{"formula": "cubic Sc3TeSe3", "sg": "I4132, #214", "xc": "r²SCAN", "K_0 [GPa]": 57}
{"formula": "rhombohedral Tl2Ni3F8", "sg": "R-3m, #166", "xc": "r2SCAN+U", "K_0 [GPa]": 31}
{"formula": "Tl2SnTeSe4", "sg": "I4/mcm", "xc": "r2SCAN+rVV10", "K_0 [GPa]": 31}
{"formula": "tetragonal Tm4Mn4Sn7", "sg": "I4/mmm, #139", "xc": "r²SCAN", "K_0 [GPa]": 71}
{"formula": "triclinic CrAsS3", "sg": "P-1, #2", "xc": "r2SCAN+rVV10", "K_0 [GPa]": 39}
{"formula": "orthorhombic CuAsSe", "sg": "Pmn21, #31", "xc": "r²SCAN", "K_0 [GPa]": 80}
{"formula": "orthorhombic Li3BiO4", "sg": "Pmn21, #31", "xc": "r²SCAN", "K_0 [GPa]": 62}
{"formula": "cubic CePt3", "sg": "Pm-3m, #221", "xc": "r²SCAN", "K_0 [GPa]": 188}
{"formula": "cubic Sc3Zn3O", "sg": "Fd-3m, #227", "xc": "r²SCAN", "K_0 [GPa]": 111}
{"formula": "trigonal Sc2CoCuSn2", "sg": "P3m1, #156", "xc": "PBEsol", "K_0 [GPa]": 103}
{"formula": "hexagonal HgP2", "sg": "P63/mmc, #194", "xc": "r2SCAN+rVV10", "K_0 [GPa]": 33}
{"formula": "monoclinic EuSnI4", "sg": "P2/c, #13", "xc": "r²SCAN", "K_0 [GPa]": 19}